According to r2SCAN, the TaAg6Al2 (109) surface (#139) has a surface energy of 1.13 J m⁻². At the r2SCAN level, InRh(BO3)2 (#148) shows a shear modulus μ of 90 GPa and an E of 234 GPa. At the r2SCAN level, TlIn15Sn16O56 (R-3m) shows a volume of 12.2 Å³ per atom. At the r2SCAN level, K2TeO4 (#62) shows a formation energy of -1.51 eV/atom.